Calculated properties

1. tetragonal niobium trialuminide (NbAl3) in I4/mmm, germanium diffusing by the vacancy mechanism, at an Al lattice site with a paired Al vacancy, rich limits bounded by the pure elements or by spontaneously forming vacancies, no competing compounds included: optB86b-vdW on r2SCAN geometries (remark: the same calculation in r2SCAN missed its lab check; diffusion in real samples may be far faster) activation energy of diffusion with equilibrium vacancies, Nb-rich 2.26 eV, activation energy of diffusion with equilibrium vacancies, Al-rich 2.82 eV
2. pristine In0.5Ga0.5As (110) facet, surface Ga atom (bonded to 3 As, and to F of the adsorbate; 0.5 Å below the adsorbate-free surface's top heavy atom) beside reacted SF6 (split into F3S (with no bond to the surface), F (on In), F (on As) and F (on Ga)), surface coverage 0.69 nm⁻²: PBEsol ΔSCF on r2SCAN+rVV10 geometries (remark: its lab check passed, but had no case like this; the alloy is an ordered stand-in; other products may be lower) Ga 2p3/2 binding energy shift relative to the substrate peak 0.09 eV
3. amorphous phase of In-Ga-Zn-O with 1:3:6 cation stoichiometry, O atom (bonded to 3 Zn; 3.21 Å from the defect) at an O vacancy (charge +2; the missing O was bonded to 4 Zn; nearest metals Zn at 2.4 Å, Zn at 2.8 Å, Zn at 3.0 Å, Zn at 3.1 Å and Ga at 3.6 Å): r2SCAN (remark: not checked against measurements; a learned potential made the glass; includes a lasting rearrangement of the glass; without the cell's charged background, about 0.2 eV higher per unit of positive charge; with the core hole its sign may differ) initial-state chemical shift of the O 1s binding energy from its mean in the defect-free film -0.26 eV, O 1s BE shift (initial state only, same atom, defective minus pristine) 0.22 eV
4. m-hafnium dioxide, Ba_Hf-V_O associate, charge +1, spin 1/2, on the O site with 3 Hf at a mean 2.08 Å, about C1 symmetry, nucleus: Hf with 7 O at 2.05 to 2.19 Å, 2.07 Å from the atom with the most spin: PBEsol on HSE06 geometries (remark: this charge is never the stable one) net unpaired spin inside the atomic Voronoi polyhedron -0.014 electrons
5. SiMe3Cl adsorbed on AlN(0001), with three F for every four top Al atoms, coverage 1.00 per nm², reacted: split into SiC3H9 (on F) and Cl (on Al), 1 Si-Cl bond opened: rev-vdW-DF2//r2SCAN+rVV10 (remark: not checked against measurements; the slab has an unscreened polarization field; other products may be lower) energy change on reactive adsorption of the gas-phase molecule (negative if exothermic) -1.78 eV
6. gaseous PH2(NHtBu), name: (tert-butylamino)phosphine: binary-encounter-Bethe (BEB) theory on G0W0 levels//ωB97X-D3(BJ) (remark: not checked against measurements) kiz (Maxwellian, Te = 2 eV) 5e-16 m³/s, kiz (Maxwellian, Te = 3 eV) 3.9e-15 m³/s, kiz (Maxwellian, Te = 5 eV) 2.5e-14 m³/s, kiz (Maxwellian, Te = 10 eV) 1.3e-13 m³/s
7. cubic cobalt disilicide (CoSi2) in Fm-3m, (111) cleavage through a layer of substitutional O on Si sites, fluorite prototype, 2.05 O/nm² or 1 per 4 primitive cells in the plane, uncharged cell, cleavage between planes with d = 1.53 Å, Si outermost on both fracture surfaces: r2SCAN (remark: not checked against measurements; r2SCAN probably overstates the clean faces' magnetism) change in rigid work of separation per O atom relative to the pure crystal -1.61 eV, maximum traction under rigid separation 25.5 GPa, change in peak cohesive stress (σ_max − σ_max,pure)/σ_max,pure -17.1 %
8. amorphous SiO2 with 4.1 OH per nm², band of the Si-O stretch of OH bonded to Si (one mode per cell) at the reacting site after the step O-H* + SiPh(OMe)3 → O-SiPh(OMe)2* + MeOH, 1.5 nm² cell: PBEsol (remark: such values missed their lab check in r2SCAN+rVV10; one small patch, and a learned potential made the glass; the product may have lower forms) band position (harmonic approximation) 951 cm^-1
9. β-Si3N4(0001) with 6.0 OH and 6.0 NH per nm², band of the Si-O stretch of OH bonded to Si (one mode per cell) at the reacting site after the step O-H* + SiMe3(NMe2) → O-SiMe3* + HNMe2, 1.5 nm² cell: rev-vdW-DF2 (remark: not checked against measurements; the product may have lower forms) infrared intensity per cell for polarization perpendicular to the surface 36 km/mol
10. 4-atom Zn cluster on single-layer hexagonal BN, lowest-energy 2D structure, lying flat: r2SCAN+rVV10 minimum Zn–Zn distance within the cluster 2.65 Å, nearest-neighbor distance to a surface B atom 3.33 Å, Q_Bader of the cluster 0.06 e, net Hirshfeld spin moment of the cluster 0.0 μB, adhesion energy relative to the free cluster frozen in its supported geometry (positive = bound) 0.63 eV
11. wurtzite GaN in P63mc, Al on Ga's site next to Be on Ga's site, charge 0, Cs symmetry, local vibrational mode: the highest of 8: HSE06 at r2SCAN's lattice (remark: may lie within the host's longitudinal optical band) harmonic wavenumber ν̃ 786 cm^-1
12. hexagonal vanadium aluminium carbide (V2AlC) in P63/mmc, Na_i defect: PBEsol on r2SCAN geometries (remark: not checked against measurements) dissolution energy of Na, referenced to bulk Na 6.31 eV
13. the gas-phase silylation Ni(tmeda)Cl2 + SiH2Cl2 → Ni(SiHCl2)(tmeda)Cl + HCl, tmeda: tetramethylethylenediamine: PW6B95-D3(BJ)//ωB97X-D3(BJ) (remark: not checked against measurements) ΔH_rxn at 298 K 91.7 kJ mol⁻¹
14. amorphous phase of In-Ga-Zn-O with 1:1:4 cation stoichiometry, O atom (bonded to 1 Ga and 2 Zn; 1.71 Å from the defect) at an O vacancy holding two H (charge +2; as one H on metal and a hydroxyl; the missing O was bonded to 2 In and 2 Zn; nearest metals In at 1.9 Å, Zn at 2.1 Å, Zn at 2.2 Å, Ga at 3.1 Å and In at 3.2 Å): r2SCAN (remark: not checked against measurements; a learned potential made the glass; without the cell's charged background, about 0.2 eV higher per unit of positive charge; with the core hole its sign may differ) initial-state chemical shift of the O 1s binding energy from its mean in the defect-free film 0.57 eV, O 1s BE shift (initial state only, same atom, defective minus pristine) 0.46 eV
15. isolated W adatom on Al(111) with 25% Si in the top layer: PBEsol (remark: the same calculation in r2SCAN+rVV10 missed its lab check on metal adatoms; the adatom is metastable, as it's lower once it enters or rearranges the surface; the added element's arrangement is assumed) adsorption energy referenced to the isolated gas-phase atom (negative if bound) -6.159 eV
16. magnesia (MgO), Pb_Mg defect, net charge +2 e: PBEsol diagonal element of the isotropic on-site force-constant matrix of Pb 27.3 eV/Å²